formula	symmetry	system	functional	result
Ag5Cu	Amm2	(010) surface, 7.0 Å film	HSE06	mean density of states in a window of roughly ±0.2 eV centred on EF 0.269 states/eV per atom
HfWSi2C4	P3m1	(11-20) surface, 4.8 Å film	PET-MAD-S 1.6 (machine-learned potential)	E_surf 2.08 J/m²
Cd₂Hg₃STe₄	Cm, no. 8	-	Stillinger-Weber (force field)	average volume per atom 31.8 Å³/atom
Zr₄GaC₃	P6₃/mmc, no. 194	point defect Ga(Zr)⁰ (6-fold site), 48-atom cell	LDA	mean density of states in a window of roughly ±0.4 eV centred on EF 0.268 states/eV per atom